Calculated properties

Within r2SCAN+rVV10, CaLaAsTe (space group R3m) is found to have an electron density-of-states effective mass of 1.0 mₑ, a NC (300 K) of 2.6e+19 cm⁻³, an energy separation between the two lowest conduction bands of 1.66 eV, an effective mass of holes of 0.73 mₑ, a hole density-of-states effective mass of 1.1 mₑ and an effective valence band density of states (300 K) of 3e+19 cm⁻³.

CaMnF4 (space group I4/mcm) was studied in r2SCAN+U, where its electron density-of-states effective mass equals 0.57 mₑ, its NC (300 K) equals 1.1e+19 cm⁻³, its ΔE to next CB (same spin) equals 1.03 eV, its effective mass of holes equals 14 mₑ, its hole density-of-states effective mass equals 14 mₑ and its effective valence band density of states (300 K) equals 1.3e+21 cm⁻³.

Within r²SCAN, La₂Bi₂Ti₃O₁₂ (space group Fmm2) is found to have an electron density-of-states effective mass of 1.1 mₑ, a NC (300 K) of 2.8e+19 cm⁻³, an energy separation between the two lowest conduction bands of 0.26 eV, an effective mass of holes of 2.4 mₑ, a hole density-of-states effective mass of 4.8 mₑ and an effective valence band density of states (300 K) of 2.7e+20 cm⁻³.

Within r2SCAN+U, Ca₂TiTaO₆ (space group C2/m) is found to have an electron density-of-states effective mass of 1.1 mₑ, a NC (300 K) of 3e+19 cm⁻³, a ΔE to next CB (same spin) of 0.11 eV, an effective mass of holes of 3.1 mₑ, a hole density-of-states effective mass of 7.4 mₑ and an effective valence band density of states (300 K) of 5.1e+20 cm⁻³.

Within r²SCAN, Ag₂CdGeS₄ (space group Pna2₁) is found to have an electron density-of-states effective mass of 0.18 mₑ, a NC (300 K) of 1.8e+18 cm⁻³, an energy separation between the two lowest conduction bands of 1.03 eV, an effective mass of holes of 1.5 mₑ, a hole density-of-states effective mass of 2.1 mₑ and an effective valence band density of states (300 K) of 7.8e+19 cm⁻³.

Cs₂KRhI₆ (space group Fm3̄m) was studied in r2SCAN+rVV10, where its electron density-of-states effective mass equals 1.2 mₑ, its NC (300 K) equals 3.2e+19 cm⁻³, its energy separation between the two lowest conduction bands equals 0.52 eV, its effective mass of holes equals 1.4 mₑ, its hole density-of-states effective mass equals 5.3 mₑ and its effective valence band density of states (300 K) equals 3e+20 cm⁻³.

Within r²SCAN, ilmenite KSbO₃ is found to have an electron density-of-states effective mass of 0.47 mₑ, a NC (300 K) of 8.1e+18 cm⁻³, an energy separation between the two lowest conduction bands of 2.96 eV, an effective mass of holes of 8.7 mₑ, a hole density-of-states effective mass of 24 mₑ and an effective valence band density of states (300 K) of 3e+21 cm⁻³.

Within r²SCAN, KBeScS₃ (space group Cmcm) is found to have an electron density-of-states effective mass of 1.1 mₑ, a NC (300 K) of 3.1e+19 cm⁻³, an energy separation between the two lowest conduction bands of 0.19 eV, an effective mass of holes of 0.71 mₑ, a hole density-of-states effective mass of 1.4 mₑ and an effective valence band density of states (300 K) of 4.2e+19 cm⁻³.

Ba₂CrO₄ (space group Pnma) was studied in r2SCAN+U, where its electron density-of-states effective mass equals 0.78 mₑ, its NC (300 K) equals 1.7e+19 cm⁻³, its ΔE to next CB (same spin) equals 0.23 eV, its exchange splitting between the conduction band minima of the two spin channels equals 0.19 eV, its effective mass of holes equals 9.6 mₑ and its hole density-of-states effective mass equals 6.2 mₑ.

CsSnIO₆ (space group P312) was studied in r²SCAN, where its electron density-of-states effective mass equals 0.61 mₑ, its NC (300 K) equals 1.2e+19 cm⁻³, its energy separation between the two lowest conduction bands equals 2.91 eV, its effective mass of holes equals 9.0 mₑ, its hole density-of-states effective mass equals 10 mₑ and its effective valence band density of states (300 K) equals 8e+20 cm⁻³.

Within r2SCAN+rVV10, Rb2Cd2Po2S (space group C2/m) is found to have an electron density-of-states effective mass of 0.16 mₑ, a NC (300 K) of 1.7e+18 cm⁻³, an energy separation between the two lowest conduction bands of 1.11 eV, an effective mass of holes of 0.66 mₑ, a hole density-of-states effective mass of 1.8 mₑ and an effective valence band density of states (300 K) of 6.1e+19 cm⁻³.

Sr3Al2P4 (space group C2/c) was studied in r²SCAN, where its electron density-of-states effective mass equals 0.82 mₑ, its NC (300 K) equals 1.9e+19 cm⁻³, its energy separation between the two lowest conduction bands equals 0.09 eV, its effective mass of holes equals 0.50 mₑ, its hole density-of-states effective mass equals 0.65 mₑ and its effective valence band density of states (300 K) equals 1.3e+19 cm⁻³.

Ba₄As₂Se (space group Fd3̄m) was studied in r2SCAN+rVV10, where its electron density-of-states effective mass equals 0.43 mₑ, its NC (300 K) equals 7e+18 cm⁻³, its energy separation between the two lowest conduction bands equals 0.54 eV, its effective mass of holes equals 5.7 mₑ, its hole density-of-states effective mass equals 8.6 mₑ and its effective valence band density of states (300 K) equals 6.3e+20 cm⁻³.

Within r²SCAN, SrCu₂F₁₁ (space group I4/mcm) is found to have an electron density-of-states effective mass of 11 mₑ, a NC (300 K) of 8.8e+20 cm⁻³, a ΔE to next CB (same spin) of 0.38 eV, an effective mass of holes of 4.9 mₑ, a hole density-of-states effective mass of 16 mₑ and an effective valence band density of states (300 K) of 1.7e+21 cm⁻³.

Rb₂LiCmBr₆ (space group Fm3̄m) was studied in r2SCAN+rVV10, where its electron density-of-states effective mass equals 17 mₑ, its NC (300 K) equals 1.7e+21 cm⁻³, its ΔE to next CB (same spin) equals 0.12 eV, its exchange splitting between the conduction band minima of the two spin channels equals 0.96 eV, its effective mass of holes equals 1.7 mₑ and its hole density-of-states effective mass equals 7.8 mₑ.

Within r2SCAN+U+rVV10, TlCu2MoCl8 (space group P-1) is found to have an electron density-of-states effective mass of 12 mₑ, a NC (300 K) of 1.1e+21 cm⁻³, a ΔE to next CB (same spin) of 0.01 eV, an effective mass of holes of 6.9 mₑ, a hole density-of-states effective mass of 6.1 mₑ and an effective valence band density of states (300 K) of 3.8e+20 cm⁻³.